low-density a-InGaZnO₄ (ρ = 5.53 g/cm³), metal with the most spin at an O vacancy holding one H (charge 0; with one electron trapped on metals) by DFT-r2SCAN (remark: not checked against measurements; a learned potential made the glass; this method's Ga and In couplings were 30 to 70% too small in two measured radicals; the isotropic part lacks core polarization; such forms are almost never the stable ones; most sites may ionize in a larger cell; some sites aren't minima in HSE06) -> isotropic ¹¹⁵In hyperfine coupling (mean over the 3 sites where it's bonded to 4 O and 1 H) 4260 MHz, mean isotropic hyperfine coupling constant of ¹¹⁵In over the 3 sites bonded to 5 O 3716 MHz